The reaction Ru(tmm)(CO)3 → Ru(tmm)(CO)2* + CO* (Ru(tmm)(CO)3 = tricarbonyl(trimethylenemethane)ruthenium) at a full inhibitor layer of methanesulfonic acid (bound by MeSO3H → CH3SO3* + ½ H2; 5.7 per nm²), less one molecule per cell, on bare Ru(0001) (1.57 nm² cell, gas at 10 Pa) was studied in transition-state theory on rev-vdW-DF2//r2SCAN+rVV10 (remark: not checked against measurements; a structure isn't fully relaxed; a surface atom is drawn up, over an unknown barrier; from a constrained structure, not a true saddle; the final products' energy is unknown; the inhibitors move aside, over an unknown barrier; with estimated vibrations), where its log10 of the net rate per site in s⁻¹, ignoring competing reactions (150 °C) equals -43.2, its log10 of the net rate per site in s⁻¹, ignoring competing reactions (250 °C) equals -35.2 and its log10 of the net rate per site in s⁻¹, ignoring competing reactions (350 °C) equals -29.7.